Calculated properties

At the GGA-PBEsol level, Sc4Au4Te7Se (space group R3m) shows a volumetric mass density of 7.676 g/cm^3, an average nearest-neighbor distance ⟨dNN⟩ of 2.720 Å, a cell length a of 8.293 Å, a lattice constant c of 21.14 Å and an Au-site bond length averaged over the 6 nearest neighbours of 2.982 Å.

According to WC, CrMn2 (space group Fd-3m) (on the lattice of WMn2) has a total magnetic moment per atom of 0.00 μB per atom.

At the r²SCAN level, ordered Sn0.5Ge0.5S2 (space group P-42c) shows a lowest q = 0 optical phonon frequency ν_opt (minus sign if imaginary) of 80.20 cm-1.

According to LDA, VZnGa (space group P63/mmc) has an electronic DOS in a window of about ±0.2 eV centered on the Fermi energy of 0.707 states/eV per atom, a spin polarization near EF of 39.00 % and a largest single-site spin moment (m_max) of 0.822 μB.

According to r²SCAN, B7NP3As3 (space group R3m) has a volumetric mass density of 4.112 g/cm^3, an average nearest-neighbor distance ⟨dNN⟩ of 1.909 Å, a cell length a of 3.221 Å, a lattice constant c of 54.92 Å and a B-site bond distance averaged over the first neighbor shell of 1.965 Å.

At the MACE-MPA-0 (machine-learned potential) level, TiCo2NiSi5 (space group P3m1) (+0.8% uniaxial strain along [11-20]) shows a volume per atom of 13.6 Å³ per atom.

According to PBE+U, Ca4VBi5O13 (space group Pm) has a formation energy per atom of -2.31 eV atom⁻¹.

According to MACE-MPA-0 (machine-learned potential), Sr4In2C (space group I41/amd) has a formation energy per atom of -0.09 eV atom⁻¹.

At the MS-PBEl level, Sr4Pd2Au (space group R3m) (R3m order with 75% unlike pairs) shows an electronic DOS in a window of about ±0.4 eV centered on the Fermi energy of 0.542 states/eV per atom.

According to r²SCAN, Mn3Fe2Co2 (space group Fmmm) has a volume per atom of 12.8 Å³ per atom.

According to r²SCAN, Cs2K2Zn4Sb3P (space group Cm) (+2.4% uniaxial strain along [001], other dimensions held) has an E(ε) − E(0) of 4.436 meV per atom and a uniaxial stress (tension positive) of 1.897 GPa.

According to GGA-PBEsol, B4P3As (space group P3m1) (+3.6% shear strain between [11-20] and [1-100]) (remark: without LO-TO splitting) has a highest-frequency Γ mode without LO–TO splitting of 791 cm-1.

At the GGA-PBEsol level, Zr3Ti3C2N4 (space group Pmm2) (-1.2% uniaxial strain along [010]) shows a volume per atom of 10.8 Å³ per atom.

At the SG4 level, HgGaN3O6 (space group R3) shows a conduction-band effective mass of 0.39 m_e.

At the GGA-PBEsol level, V6Cr2Mo3In (space group Immm) (at 6 GPa) shows an electronic DOS in a window of about ±0.4 eV centered on the Fermi energy of 0.793 states/eV per atom.

At the MS1 level, Ta2Nb2CN (space group P3m1) shows a volume per atom of 13.6 Å³ per atom.

According to r²SCAN, MoWCoAl6 (space group P2) has an electronic DOS in a window of about ±0.2 eV centered on the Fermi energy of 0.496 states/eV per atom.

At the HSE12s level, Bi2SeO6 (space group Ccce) shows a theoretical bandgap energy of 3.58 eV.

According to HSE, TiCoCuZn (space group F-43m) has an electronic DOS in a window of about ±0.2 eV centered on the Fermi energy of 0.271 states/eV per atom, a spin polarization near EF of 40.63 %, a Hill shear modulus of 74.64 GPa, a Hill Young's modulus EH of 188.8 GPa, an elastic stiffness constant C11 of 183.3 GPa and an elastic stiffness constant C12 of 108.8 GPa.

According to LDA, Sc2Ni3MnGe4 (space group P-4m2) (remark: doubtful: it includes the strain energy of another functional's geometry) has a formation energy per atom of -0.58 eV atom⁻¹.

According to r2SCAN+rVV10, RePt2SSe5 (space group P3m1) (remark: doubtful) has an elastic stiffness constant C44 of 22.53 GPa and a Poisson's ratio (Voigt–Reuss–Hill average) of 0.220.

At the GGA-PBEsol level, CaLaPd2As2 (space group P-3m1) shows a formation energy per atom of -1.13 eV atom⁻¹.

At the PET-OMat-S (machine-learned potential) level, BaSrMgS2I2 (space group Cmcm) shows a volume per atom of 31.5 Å³ per atom.

At the MS-B86bl level, inverse Heusler Fe2CoGe (+2% biaxial strain in the (110) plane) shows a theoretical bandgap energy of 0.00 eV.